Simulation summary

[Boltzmann equation in r2SCAN+rVV10] Zn2CaTe3 (Cc, no. 9): fractional contribution of intermode tunnelling to κph at T = 300 K from the phonon Boltzmann equation in r2SCAN = 19.48 %, κph anisotropy ratio (max/min, 300 K, r2SCAN-BTE) = 1.25, minimum over directions of the lattice thermal conductivity κl at 300 K from r2SCAN Boltzmann transport = 0.72 W/(m K), ⟨Γ/ω⟩ (phonon BTE, r2SCAN, 300 K) = 4.17 %, orientation-averaged phonon thermal conductivity at 300 K from r²SCAN Boltzmann transport calculations = 0.81 W/(m K)
[r2SCAN] 2H-CuYO2 (P6_3/mmc, no. 194): crystal density = 5.00 g/cm3, decomposition energy ΔEd (compound minus competing phases) = 20 meV/atom, E_coh = 6.01 eV atom⁻¹
[HSE06] Ag3Sn2Ge3P6 (I-43m): relative weight of the four-phonon channel in the scattering of phonons that carry heat, from HSE06-based Boltzmann transport at 300 K = 17.5 %
[r2SCAN] Cr5Se6S2 (P-3m1, no. 164): E_form = -0.81 eV atom⁻¹
[HSE06 with spin-orbit coupling, on the junction's k-mesh] stannite-type CdCu2SiTe4: computed bandgap of the junction crystal including SOC = 1.07 eV
[r2SCAN] Ag4Pd6MgLi4Si16 (711) (F-43m, no. 216): specific surface energy = 1.08 J/m^2
[r2SCAN] CaSn(BO3)2 (R-3): E_form = -2.63 eV atom⁻¹
[phonons alone in PBEsol, at 300 K] HgY3C (Imma, no. 74): electronic mean free path ℓ at T = 300 K = 2.1 nm